MACE-MPA-0 (machine-learned potential) run on In3GaP4 (space group Cm), (010) surface, 10.2 Å film finished: specific surface energy = 0.58 J m-2
DFT (PBEsol) run on orthorhombic V1 W2(001) surface (space group Fmmm), 19.5 Å thick finished: mean nearest-neighbour distance = 2.601 Å, slab thickness between the outermost nuclei = 17.09 Å, shortest interatomic distance = 2.559 Å
PBE+D3(BJ) run on monoclinic Hf1 Pt1 S4 (space group P2/m), atomically thin sheet, thickness of 2 layers (remark: doubtful: the cells may differ in a second way, such as a distortion that only some of them made, so their differences needn't come from the stated change) finished: mean nearest-neighbour distance = 2.431 Å, thickness between the outermost atoms = 8.630 Å, average interlayer spacing = 5.560 Å
DFT (r2SCAN) run on orthorhombic Ge1 O8 Si1 Sn2 (space group Immm) finished: theoretical band gap = 1.76 eV
vdW-DF-C09 run on Ga4 S2 Se1 Te1, neutral Ga-on-Te antisite (Ga_Te) in a sheet, 32 atoms per supercell (remark: doubtful) finished: work function Φ = 5.08 eV
PBE0@PBE run on trigonal H1 Si1 (space group P-3m1), atomically thin sheet, thickness of 5 layers (remark: doubtful: differences from other cells or methods may come from unequal k-meshes, smearings or other settings) finished: theoretical band gap = 3.45 eV
DFT (PBEsol) run on hexagonal Ba1 K1 Na4 (space group P-6m2), neutral Na-on-K antisite (Na_K), 36 atoms per supercell finished: average nearest-neighbor outward relaxation at the defect site = -0.055 Å, largest host-atom relaxation distance = 0.098 Å
rev-vdW-DF2 run on monoclinic lead(II) metavanadate (space group C2/m), atomically thin sheet, thickness of 2 layers finished: mean nearest-neighbour distance = 1.797 Å, thickness between the outermost atoms = 17.96 Å, average interlayer spacing = 8.943 Å
MACE-MPA-0 (machine-learned potential) run on trigonal Bi1 Pd1 Pt1 Sb1 (space group P3m1) (remark: without LO-TO splitting) finished: top zone-centre optical mode = 164 1/cm
PBE+D3(BJ) run on 2H-lead diiodide, (0001) biaxial strain, ε∥ = -0.75% finished: unit cell dimension a = 4.524 Å, lattice parameter c = 7.020 Å [experimental value: unstrained PbI2 (P-3m1): a = 4.54 Å]
DFT (PBEsol) run on rhombohedral Co1 Fe1(11-20) surface (space group R-3m), 5.0 Å thick finished: net spin moment = 2.21 Bohr magnetons per atom
MACE-MPA-0 (machine-learned potential) run on InGa3Al2As2Sb4 (space group Cm) finished: longitudinal sound speed in the polycrystalline material = 4.202 km s⁻¹, transverse wave speed cT in a polycrystalline solid = 2.310 km s⁻¹, ΘD (elastic) = 250.3 K